First-principles data

r2SCAN+U run on CoMoCl5 (C2/m) finished: formation energy from the elements = -1.18 eV atom⁻¹
r2SCAN+rVV10 run on CuAu-ordered copper aluminum disulfide finished: formation energy from the elements = -0.96 eV atom⁻¹
r²SCAN run on EuMg2N2 (P-3m1) finished: mean atomic volume = 13.9 Å3/atom
HSE06 run on Pd3SeS3Cl2 (Cm) finished: calculated min. direct gap = 1.76 eV
r²SCAN run on IrCu3H6 (P6322) finished: ρ = 6.68 g/cm3, decomposition energy ΔE_d (compound minus competing phases) = 58 meV/atom, cohesive energy E_c = 3.22 eV atom⁻¹
r²SCAN run on BaZn2(PO4)2 (P321) finished: ρ = 3.85 g/cm3, decomposition energy ΔE_d (compound minus competing phases) = 13 meV/atom, cohesive energy E_c = 5.15 eV atom⁻¹
r2SCAN+rVV10 run on Cs3CuO3 (P6_3/m) finished: net magnetic moment μ = 0.00 Bohr magnetons per atom
r²SCAN run on CoNiBe6 (P4/mmm) finished: bulk modulus B_0 = 154 GPa
r2SCAN+rVV10 run on BaTe2O6 (Cmcm) finished: net magnetic moment μ = 0.00 Bohr magnetons per atom
r²SCAN run on Ta2VGe6 (C222) finished: net magnetic moment μ = 0.00 Bohr magnetons per atom
HSEsol run on ZnAlSbTe (Pmm2) finished: calculated band gap = 1.32 eV
vdW-DF-cx run on Ru4SbTe7 (R3) finished: net magnetic moment μ = 0.00 Bohr magnetons per atom